DFT results

- Ti2Co7 (Fmmm): r2SCAN+rVV10 (remark: doubtful: it includes the strain energy of another functional's geometry) formation energy -0.2 eV atom⁻¹
- C₈H₇BrO₂Ru (P1̄): r2SCAN+rVV10 formation energy -0.3 eV atom⁻¹
- Ag₂CdSiS₄ (I4̄2m): DFT-LDA (remark: doubtful: it includes the strain energy of another functional's geometry) formation energy -0.5 eV atom⁻¹
- Rh₄Zn₃Sn (I4/mmm): SevenNet-0 (machine-learned potential) formation energy -0.5 eV atom⁻¹
- Sc2S2Te (Immm): DFT-LDA (remark: doubtful: it includes the strain energy of another functional's geometry) formation energy -1.8 eV atom⁻¹
- Co₂Ti₃O₈ (C2/m): GGA-PBEsol formation energy -2.3 eV atom⁻¹
- MoNbS₄ (Pmmn): rVV10 formation energy -1.1 eV atom⁻¹
- Nb₂MoO₆ (P3̄1m): MS-PBEl (remark: doubtful: it includes the strain energy of another functional's geometry) formation energy -2.1 eV atom⁻¹
- In₄Sb₃PS₄ (Cm): r²SCAN (remark: doubtful: it includes the strain energy of another functional's geometry) formation energy -0.4 eV atom⁻¹
- Sn₄SiC₃ (P6̄m2): r2SCAN+rVV10 formation energy 1.4 eV atom⁻¹
- KRb₂Ag₃O₆ (C2/m), C2/m order with 33% unlike pairs: r²SCAN formation energy -0.8 eV atom⁻¹
- Mg₄Ta₂O₉ (P321): SevenNet-l3i5 (machine-learned potential) formation energy -2.7 eV atom⁻¹